DFT results

According to r2SCAN+SOC, a (110)-oriented intermetallic CaLa4Zn5 surface in P4/mmm, tetragonal (7.8 Å slab) has an average DOS within approximately ±0.2 eV of the Fermi level of 0.859 states/eV per atom.
At the DFT-r2SCAN level, a neutral vacant Y site (Va(Y)) (site 1 of 2) in Y4SnC2Bi in P-6m2, hexagonal (32-atom simulation cell) shows a mean radial shift ⟨Δr⟩ of the defect's first neighbours (negative if inward) of 0.223 Å and a maximum host-atom displacement of 0.269 Å.
According to DFT-HSE06, the (11-20) surface plane of potassium scandium selenide KScSe2 in R3m, rhombohedral (5.9 Å slab) has an E_surf of 0.6 J m⁻².
According to mBEEF, a Mg-for-Zn substitution (Mg(Zn)) (site 1 of 6) in silver zinc indium sulfide AgZn3InS5 in P1, triclinic (1 out of 12) (remark: doubtful: it includes the strain energy of another functional's geometry) has an energy of substitution of -1.5 eV.
At the DFT-r2SCAN level, neutral interstitial H (H(i)) in intermetallic LaPdIn4Ga2 in P4/mmm, tetragonal (32-atom simulation cell) shows an average DOS within approximately ±0.4 eV of the Fermi level of 0.285 states/eV per atom.
At the DFT-PBEsol level, a neutral Mn vacancy in Mg3MnN3 in P3 (42-atom cell) (remark: doubtful) shows a computed largest E_g near the Fermi energy of 0.369 eV and a computed E_LUMO − E_HOMO of 0.046 eV.
At the DFT-HSE06 level, an In-for-Sn substitution (In(Sn)) (next to 2 Si and 2 Sn) in Sn3Ge8Si in Pmm2, orthorhombic (1 out of 12) shows an energy of substitution of 0.1 eV.
At the DFT-HSE06 level, the (001) surface of In5Sn2 in C2/m (14.7 Å film) (remark: doubtful) shows an average DOS within approximately ±0.2 eV of the Fermi level of 0.436 states/eV per atom.